DFT results

When Al on Zr's site next to Ge on Zr's site in monoclinic ZrO2 [P21/c] (charge 0, spin 1/2, about C1 symmetry, nucleus: Ge with 4 O at 1.80 to 1.83 Å, part of the defect, 2.7 Å from the atom with the most spin) is calculated with PBEsol on HSE06 geometries (remark: a lower, rearranged state exists), the quadrupole coupling eQVzz/h of ⁷³Ge is -42.7 MHz and the net spin on the atom (in its Voronoi cell) is -0.004 electrons.
When Rh_Ge in rutile germanium dioxide (charge 0, spin 1/2, about D2h symmetry, nucleus: Ge with 6 O at 1.86 to 1.91 Å, 3.45 Å from the atom with the most spin, mean of 4 alike) is calculated with PBEsol on HSE06 geometries, the quadrupole coupling eQVzz/h of ⁷³Ge is 16.1 MHz and the net spin on the atom (in its Voronoi cell) is 0.000 electrons.
When the Ge_Al-Mg_Al associate in corundum (alumina) (charge +1, spin 1/2, about C1 symmetry, nucleus: Ge with 6 O at 1.86 to 1.95 Å, part of the defect, 4.0 Å from the atom with the most spin) is calculated with HSE06 (remark: HSE06, which gave the structure, may spread the hole too far), the quadrupole coupling eQVzz/h of ⁷³Ge is -6.24 MHz, the field-gradient asymmetry η is 0.43 and the net spin on the atom (in its Voronoi cell) is 0.000 electrons.
When the Be_Al-Ge_Al associate in AlN (aluminum nitride) (charge +1, spin 1/2, about C1 symmetry, nucleus: Ge with 4 N at 1.87 to 1.88 Å, part of the defect, 3.75 Å from the atom with the most spin) is calculated with r2SCAN on HSE06 geometries (remark: the sign means little, as η is near 1), the quadrupole coupling eQVzz/h of ⁷³Ge is -10.1 MHz.